First-principles data

crystal	symmetry	theory	remark	volume [Å³/atom]
Ga₃Co₂Mn	P4/mmm	SevenNet-0 (machine-learned potential)	doubtful: it relaxed to a cell whose proportions differ from the given one's by over 8%	12.4